Ga4La2LuZr3 in C222 was studied in DFT-PBEsol, where its mean distance from Zr to its 8 nearest neighbours equals 2.953 Å.

Within DFT-r2SCAN, HfMn6Ta3Zr2 in Cmmm is found to have a mean distance from Zr to its 8 nearest neighbours of 2.740 Å.

Within DFT-r2SCAN, Pd3TiZn6Zr2 in Imm2 is found to have a mean distance from Zr to its 8 nearest neighbours of 2.777 Å.

AlTa2Zr3 in Cmmm was studied in DFT-r2SCAN, where its mean distance from Zr to its 8 nearest neighbours equals 3.005 Å.

Y4ZrTa3As4 in C2/m was studied in DFT-r2SCAN, where its mean distance from Zr to its 8 nearest neighbours equals 2.847 Å and its mean distance from Ta to its 8 nearest neighbours equals 2.824 Å.